Computed values

crystal, space group, method, remark, enthalpy of formation [eV per atom]
ordered TiGe0.5Si1.5, Pmm2, HSE, -, -0.34
ordered PbBeS0.5Se1.5, P3m1, r²SCAN, -, -0.61
N2OTaY, Pmc21, AM05, -, -2.14
Ge2O6Sn, P-31m, WC, -, -1.67
LiYAuTl, F-43m, SCAN, -, -0.74
calcium hafnium phosphide CaHfP, P4/nmm, GGA-PBEsol, -, -0.91
ordered Sn0.1Ge0.9, Cm, MACE-MPA-0 (machine-learned potential), -, 0.02
Ti-Zn-Bi compound TiZnBi, I4/mmm, LDA, doubtful: it includes the strain energy of another functional's geometry, -0.20